Si(100)-(2×1), with one H on each dimer atom, reaction Si-H* + MgCp2 → Si-Mg(C5H5)* + CpH (ligand exchange on a hydrogen-ended surface), 1.18 nm² cell
functional: r²SCAN+rVV10
remark: not checked against measurements
surface reaction barrier from the adsorbed reactant, E_act: 1.35 eV
apparent activation energy (TS relative to the separated reactants): 0.87 eV
reverse activation energy from the adsorbed products: 0.56 eV
overall energy barrier including desorption (largest rise from any state to a later one): 1.35 eV

dried amorphous SiO2, with strained, exposed Si and 1.4 free OH per nm², reaction aniline → NHPh* + H* (by N-H scission, opening one of the surface's Si-O bonds), 1.45 nm² cell
functional: ωB97M-V//r²SCAN+rVV10
remark: r2SCAN+rVV10 missed its lab check on barriers; one patch of a glass that a learned potential made; the slab has a lower form
ETS − EIS, with the adsorbed state as initial state (IS): 0.75 eV
apparent barrier (transition state vs. separated reactants): -1.11 eV